Simulation summary

Within HSE06, trigonal Ta2MoSi2C5 (P3m1) (P3m1 configuration, 43% heteroatomic pairs) is found to have a density of states within about 0.4 eV of the Fermi level of 0.328 states/eV per atom.